Al2SiO5 in the amorphous state, reaction Al-O + NH3 → Al-NH2 + H-O of one molecule with one Al-O bond, for cleavage of one 1.7 Å bond selected for a low transition-state energy, where the attacked Al has 4 O neighbors and the departing O has 2 Al neighbors, with an Al–O–Al angle of 126°
functional: transition-state theory on r2SCAN+rVV10
remark: not checked against measurements; a learned potential made the glass; other bonds change too; may be several orders of magnitude too high; the search is unsure in glasses with a metal; includes the molecule's move from another atom, where it may react more easily; the attacked bond doesn't fully break; no tunnelling or back reaction
log10 of the rate constant in s⁻¹ (once the molecule is beside the bond, 25 °C): 2.8

F penetration into Mo(100), from the most stable adsorbed state of F to its most stable absorbed state at depth ≤ 2.15 Å, at 1.3 atoms/nm²
functional: RPBE + harmonic transition-state theory on rescaled rev-vdW-DF2 geometries and vibrations
remark: not checked against measurements
log10 of the rate constant in s⁻¹ (200 °C): -49.7
log10 of the rate constant in s⁻¹ (300 °C): -39.0
log10 of the rate constant in s⁻¹ (400 °C): -31.4

In2O3 in the amorphous state, reaction In-O + NH3 → In-NH2 + H-O of one molecule with one In-O bond, one 2.15 Å bond taken as a low-product site, its attacked In bound to 6 O and its leaving O bound to 4 In at 95°, 103° and 124° to the bond
functional: transition-state theory on r2SCAN+rVV10
remark: not checked against measurements; a learned potential made the glass; other bonds change too; the search is unsure in glasses with a metal; leaves out any barrier to the bond's final parting; no tunnelling or back reaction
log10 of the rate constant in s⁻¹ (once the molecule is beside the bond, 400 °C): 7.4
log10 of the rate per bond in s⁻¹ (in equilibrium with the gas at 1 bar, 400 °C): -8.4
log10 of the rate constant in s⁻¹ (once the molecule is beside the bond, 900 °C): 9.9
log10 of the rate per bond in s⁻¹ (in equilibrium with the gas at 1 bar, 900 °C): -2.9

amorphous Si2N2O, reaction Si-N + H2S → Si-SH + H-N of one molecule with one Si-N bond, at one 1.72 Å bond picked for a low transition state, with the attacked Si bonded to 1 O and 3 N, and the leaving N to 3 Si at angles of 87° and 122° to the bond
functional: transition-state theory on r2SCAN+rVV10
remark: not checked against measurements; a learned potential made the glass; may be several orders of magnitude too high; rough, as the saddle's unstable mode wasn't resolved; the attacked bond doesn't fully break; no tunnelling or back reaction
log10 of the rate constant in s⁻¹ (once the molecule is beside the bond, 25 °C): -1.9
log10 of the rate per bond in s⁻¹ (in equilibrium with the gas at 1 bar, 25 °C): -17.3